Simulation summary

Compound & Case & Theory & Remark & Log10 of the rate constant of crossing the barrier in s⁻¹ (from the adsorbed state, 25 °C) & Log10 of the rate constant of crossing the barrier in s⁻¹ (from the adsorbed state, 250 °C) & Log10 of the rate constant of crossing the barrier in s⁻¹ (from the adsorbed state, 600 °C) \\
\hline
H-terminated Si$_{0.5}$Ge$_{0.5}$(100)-(2×1) with one H per dimer atom & etch step (*Si)2(*SiH)Ge(OH) + H2O(g) + H2O(g) → (*Si)(*SiH)Ge(OH)2 + *SiH + H2O(g) (H2O breaking the Ge-Si back bond, with a second H2O as the proton's relay), cleavage of the 2.41 Å bond of the Ge initially coordinated by O at 1.81 Å and Si at 2.40, 2.41 and 2.46 Å, cell area 1.22 nm² & transition-state theory on HSE06-D3(BJ)//r2SCAN+rVV10 with a ωB97M-V cluster correction & r2SCAN+rVV10 missed its lab check on barriers; one random arrangement of the alloy & -24.9 & -9.3 & -1.0 \\
α-cristobalite SiO$_2$(101) surface with 4.9 single silanols/nm² & etch step (*NH)(*O)2SiF + HF(g) + HF(g) → (*NH)(*O)SiF2 + *OH + HF(g) (HF breaking the Si-O back bond, with a second HF as the proton's relay; NH in place of one of the site's O neighbours), in-plane cell area of 1.63 nm² & transition-state theory on rev-vdW-DF2//r2SCAN+rVV10 & r2SCAN+rVV10 missed its lab check on barriers; a higher saddle may lie on the way & -11.3 & -1.6 & 3.6 \\